Simulation summary

Task: estimate the HISS result for AlGaP₂Te₄Se₄ (P1, #1) (remark: doubtful).
Answer: hole mass (harmonic mean over directions) 0.494 m_e

Q: What does PET-MAD-S 1.6 (machine-learned potential) give for B₆NP₄As (P3m1, #156)?
A: The lowest optical phonon at the zone centre (negative if imaginary) is 106.9 cm⁻¹.

Q: What does r2SCAN+rVV10 give for C₆H₁₈SSi₂ (C2/c, #15) (under an applied pressure of 8 GPa) (remark: doubtful)?
A: The hole mass (harmonic mean over directions) is 2.606 m_e.

Q: What does HSE06+D3 give for HgI (mercurous iodide) (I4/mmm, #139) (under an applied pressure of 1 GPa)?
A: The lattice constant a is 4.862 Å, the lattice constant c is 11.68 Å, the density is 7.880 g/cm³, the mean distance to the nearest neighbour is 2.685 Å, the shortest distance from Hg to its first shell of neighbours is 2.621 Å and the longest distance from Hg to its first shell of neighbours is 2.750 Å.
Experimentally, HgI (D3_1 type, I4/mmm) at ambient pressure has a = 4.933, c = 11.633 Å. Experimentally, HgI (tetragonal, I4/mmm) at ambient pressure has a density of 7.7 g/cm³.